DFT results

| Crystal | Method | Remark | Result |
|---|---|---|---|
| TaB<sub>2</sub>(0001)/Rh(111) | r²SCAN+rVV10 | - | interfacial work of separation 6.28 J/m²; shortest interfacial contact distance 2.44 Å; contact potential difference Φ(TaB<sub>2</sub>) − Φ(Rh) -0.318 eV |
| R-3m KPrS2(0001) on R-3c Al2O3(0001) | r²SCAN+rVV10 | - | interfacial work of separation 0.718 J/m²; shortest interfacial contact distance 2.48 Å; interface dipole potential -2.28 eV |
| Cu(100)/Ge(100) | r²SCAN+rVV10 | this method failed a lab check: work of separation | interfacial work of separation 2.13 J/m² |
| RuSb<sub>2</sub>(010)/YCuS<sub>2</sub>(100) | r²SCAN+rVV10 | - | interfacial work of separation 0.374 J/m²; shortest interfacial contact distance 2.60 Å; interface dipole potential 0.257 eV |
| In(001)/Ti<sub>2</sub>InN(10-10) | r²SCAN+rVV10 | - | interfacial work of separation 1.42 J/m²; shortest interfacial contact distance 2.52 Å; contact potential difference Φ(In) − Φ(Ti<sub>2</sub>InN) 0.0728 eV |
| MgTiO<sub>3</sub>(0001)/Al<sub>5</sub>C<sub>3</sub>N(0001) | r²SCAN+rVV10 | - | interfacial work of separation 0.911 J/m²; shortest interfacial contact distance 2.04 Å; interface dipole potential -0.750 eV |
| Cmc21 Si2N2O(100) on I-42d CuInSe2(101), fit 2 | r²SCAN+rVV10 | - | interfacial work of separation 1.89 J/m²; shortest interfacial contact distance 2.06 Å; interface dipole potential 2.64 eV |
| Pt<sub>3</sub>Ge<sub>2</sub>(100)/MgGeN<sub>2</sub>(100) | r²SCAN+rVV10 | this method failed a lab check: work of separation | interfacial work of separation 2.08 J/m² |
| SiC(110) [F-43m]/SrTiO<sub>3</sub>(110) | r²SCAN+rVV10 | - | interfacial work of separation 2.33 J/m²; shortest interfacial contact distance 1.70 Å; interface dipole potential 2.13 eV |
| Pd(111) bonded to BeAl<sub>2</sub>O<sub>4</sub>(100) (olivine structure) | r²SCAN+rVV10 | this method failed a lab check: a work of adhesion's change between two substrates | interfacial work of separation 1.60 J/m²; adhesion work (no more than twice the surface energy of the metal) 1.60 J/m²; contact angle (CA) 98.7 ° |
| Sb(0001) bonded to CaO(001) (rock salt structure) | r²SCAN+rVV10 | this method failed a lab check: a work of adhesion's change between two substrates | interfacial work of separation 0.350 J/m²; adhesion work (no more than twice the surface energy of the metal) 0.353 J/m²; contact angle (CA) 79.9 ° |
| SrY<sub>2</sub>O<sub>4</sub>(100)/WSe<sub>2</sub>(0001) | r²SCAN+rVV10 | - | interfacial work of separation 0.390 J/m²; shortest interfacial contact distance 3.24 Å; interface dipole potential -0.369 eV |
| LaZn<sub>5</sub>(11-21)/cubic TaN(100) | r²SCAN+rVV10 | - | interfacial work of separation 1.95 J/m²; shortest interfacial contact distance 2.13 Å; contact potential difference Φ(LaZn<sub>5</sub>) − Φ(TaN) 0.802 eV |
| GaS(0001)/CuGaS<sub>2</sub>(101) | r²SCAN+rVV10 | - | interfacial work of separation 0.193 J/m²; shortest interfacial contact distance 2.31 Å; interface dipole potential -0.724 eV |
| Cu(100)/SrS<sub>2</sub>(112) | r²SCAN+rVV10 | this method failed a lab check: work of separation | interfacial work of separation 1.37 J/m² |
| R32 Ni3S2(01-12) on Im-3m Nb(110) | r²SCAN+rVV10 | - | interfacial work of separation 3.68 J/m²; shortest interfacial contact distance 2.46 Å; contact potential difference Φ(Ni<sub>3</sub>S<sub>2</sub>) − Φ(Nb) 0.380 eV |
| LaSn<sub>3</sub>(110)/BaSrTi<sub>2</sub>O<sub>6</sub>(100) [perovskite (110)] | r²SCAN+rVV10 | this method failed a lab check: work of separation | interfacial work of separation 1.27 J/m² |
| Pnma Co2Si(001) on R-3 MgPdF6(01-12) | r²SCAN+rVV10 | this method failed a lab check: work of separation | interfacial work of separation 2.88 J/m² |
| LaN(100)/GaAs(100) | r²SCAN+rVV10 | - | interfacial work of separation 1.48 J/m²; shortest interfacial contact distance 1.99 Å |
| Au(110)/AlInP<sub>2</sub>(100) [zincblende (110)] | r²SCAN+rVV10 | this method failed a lab check: work of separation | interfacial work of separation 1.58 J/m² |
| P-3m1 Sm2O2S(0001) on R-3m RbLaO2(0001), fit 3 | r²SCAN+rVV10 | - | interfacial work of separation 0.200 J/m²; shortest interfacial contact distance 3.29 Å; interface dipole potential 0.503 eV |
| P-421m AgYTe2(101) on I-4 BAsO4(100), fit 2 | r²SCAN+rVV10 | - | interfacial work of separation 0.862 J/m²; shortest interfacial contact distance 2.15 Å; interface dipole potential -0.825 eV |
| ZrGe<sub>2</sub>(010)/Cu(111), lattice match 4 | r²SCAN+rVV10 | - | interfacial work of separation 2.83 J/m²; shortest interfacial contact distance 2.30 Å; contact potential difference Φ(ZrGe<sub>2</sub>) − Φ(Cu) -0.533 eV |
| WP<sub>2</sub>(010)/YAg(100), lattice match 4 | r²SCAN+rVV10 | - | interfacial work of separation 3.54 J/m²; shortest interfacial contact distance 2.63 Å; contact potential difference Φ(WP<sub>2</sub>) − Φ(YAg) 1.69 eV |